Simulation summary

When the gas-phase EI fragmentation CrO2Cl + e⁻ → [CrOCl]⁺ + O + 2e⁻ is calculated with CCSD(T)//ωB97X-D3(BJ) (remark: not checked against measurements; some of this molecule's thresholds have a large triples correction; spin-contaminated; a ground state's spin is unsure), the Eth (thermochemical, 0 K) is 13.93 eV.

We ran TASK on interstitial H near the interface of amorphous Al2O3 on β-Ga2O3(-201) (5.3 Å into the amorphous Al2O3 from interface 1, bonded to 1 O at charge +1, bonded to 2 Al at charge -1) (remark: one site in one model; one charge is only metastable; the same calculation in HSE06 missed its lab check) and found that its ε(+1/0) − E_VBM(β-Ga2O3) is 6.23 eV.